Calculated properties

LaY2LuO6 [P3m1, No. 156] by LAK -> hole conductivity effective mass (directional harmonic mean) 1.408 m_e
alpha-LiAlO2, ε_[0001] = -0.5%, uniaxial by r²SCAN -> static dielectric constant κ 11